HfCu$_4$In (space group P-6m2, No. 187) by r²SCAN → net magnetization 0.00 μ_B/atom
H in Cu at −1.5 GPa (c_Sc = 50 ppm, T = 141 °C) by our DFT code (LDA) (remark: positive pressure is hydrostatic tension) → diffusion barrier 0.418 eV, E$_{bind}$ (trap) 0.0889 eV, decimal logarithm of the apparent diffusion coefficient in square metres per second -11.42, log₁₀ of the permeability Φ in mol/(m·s·Pa^0.5) -14.13
Σ7(21-30) titanium bicrystal with both Be and Ni at the interface by VASP (PBEsol) → specific grain-boundary energy -0.053 J/m^2, grain boundary segregation energy -0.660 eV per solute, expansion normal to the grain boundary 0.603 angstrom
La$_5$Sb$_3$Br (space group P6$_3$/mcm, No. 193), (11-22) facet by r2SCAN+rVV10 → E$_{surf}$ 0.96 J/m^2
CaRhSi (space group P2$_1$3, No. 198), (110) facet by r²SCAN → E$_{surf}$ 0.96 J/m^2
CsInSiF6 (space group F-43m) by r²SCAN → calculated density 3.95 g cm⁻³, energy above the lowest-energy combination of other phases 19 meV atom⁻¹, atomisation energy per atom 4.52 eV atom⁻¹
InAlS$_3$ (space group Pnma, No. 62) by r2SCAN+rVV10 → formation enthalpy -1.01 eV atom⁻¹
Mg3V5B12 (space group P-6m2) by r²SCAN → calculated band gap 0.00 eV
GaSe with N impurities at 10^17.6 cm⁻³, grown at 900 °C under conditions corresponding to 1 on a scale from anion-poor (0) to anion-rich (1) by VASP (PBEsol with hybrid band edges) (remark: in holes, at the solubility limit; an upper limit) → log₁₀ of the upper limit on doping in cm⁻³ 0.0000
GaInAs$_2$ strained by −2% and capped with MgZnCd$_2$Se$_4$, cation layer first by VASP (LAK) (remark: positive if it keeps its carrier in the second material) → valence band offset 1.49 eV, ΔE$_{CB}$ -0.247 eV
Ca$_3$Mg$_4$Si$_4$ (space group Pm, No. 6) by r²SCAN → volume 24.2 Å³/atom
MoSe$_2$ with Nb impurities at 10^20.7 cm⁻³, grown at 1100 °C under conditions corresponding to 0.65 on a scale from anion-poor (0) to anion-rich (1) by our DFT code (r2SCAN) → log10 p (cm^-3) 20.70, acceptor ionization energy E$_A$ 0.0840 eV, log10 dopant solubility [cm^-3] 21.01, supersaturation Δμ -0.214 eV
Mg2NbIr3Sb3 (space group Imm2) by r²SCAN → calculated density 9.92 g cm⁻³, energy above the lowest-energy combination of other phases 24 meV atom⁻¹, atomisation energy per atom 4.87 eV atom⁻¹, electronic density of states at the Fermi level N(E$_F$) 0.56 per eV per atom
LiReO$_2$F$_4$ (space group P-42$_1$m, No. 113) by HSE06+D3 → volume 12.3 Å³/atom
Cs$_7$BiTe (space group Amm2, No. 38) by rev-vdW-DF2 → formation enthalpy -0.49 eV atom⁻¹
NaSr$_8$N$_4$I$_5$ (space group P-3m1, No. 164), Te-on-I substitution (Te$_\text{I}$) by r2SCAN+rVV10, against HSE06's band edges → defect acceptor level above the valence band edge 0.43 eV, ionization energy of the deepest defect level, measured from the nearer band edge 0.43 eV, classical capture barrier 2.97 eV